compound & symmetry & functional & result \\
\hline
LaZrCu$_{10}$ & Pmmm & DFT (r2SCAN) & interband imaginary permittivity ε″ at 3 eV 11; interband imaginary permittivity ε″ at 5 eV 6.8 \\
Mn$_4$Co$_8$Al$_3$Ge & R-3m & DFT (r2SCAN) & average volume per atom 11 Å³ per atom \\
Ba$_3$Pd$_2$Au$_4$ & C2/m & DFT (r2SCAN) & elastic stiffness C44 17.3 GPa; elastic stiffness C55 22.2 GPa; elastic stiffness C66 17.4 GPa; elastic stiffness C15 -9.4 GPa; elastic stiffness C25 -18.1 GPa; elastic stiffness C35 -10.0 GPa \\
cubic titanium pyrophosphate & Pa-3 & DFT (r2SCAN) & mean net atomic charge of Ti from Bader analysis 2.51 e; mean net atomic charge of P from Bader analysis 3.94 e; mean net atomic charge of O from Bader analysis -1.48 e \\
NiFeNbO$_4$F$_2$ & Pm & r2SCAN+U & effective mass of holes in the b direction 6.4 m0; hole mass along the a-axis 18 m0 \\
Ba$_2$CaSi$_2$O$_6$ & R-3m & DFT (r2SCAN) & absolute value of the nuclear quadrupole coupling constant of calcium 0.088 MHz; frequency of the uppermost Ca NQR line 0.019 MHz; principal component of the electric field gradient at the silicon site -2.20 ×10²¹ V/m²; Si-site field-gradient asymmetry parameter 0.00; principal component of the electric field gradient at the oxygen site 1.66 ×10²¹ V/m²; O-site field-gradient asymmetry parameter 0.40 \\
RuCuGa$_2$ & Cmme & DFT (r2SCAN) & lightness (L*) 73; CIELAB a* 0.00; CIE b* -2; C* (CIELAB color) 3 \\
C6H10N4 & P21/c & r2SCAN+rVV10 & average electron effective mass 2.00 m0 \\
NaAc$_2$InS$_5$ & Cmc2$_1$ & DFT (r2SCAN) & absolute value of the nuclear quadrupole coupling constant of indium 121 MHz; frequency of the uppermost In NQR line 20.1 MHz \\
Zr$_3$P$_2$ & Pnma & DFT (r2SCAN) & K$_0$ 146 GPa \\
HfZrCTe & P-6m2 & DFT (r2SCAN) & lightness (L*) 71; CIELAB a* 5; CIE b* 10; C* (CIELAB color) 11 \\
EuCd$_2$Sb$_2$ & P-3m1 & r2SCAN+rVV10 & interband imaginary permittivity ε″ at 3 eV 22; interband imaginary permittivity ε″ at 5 eV 8.3 \\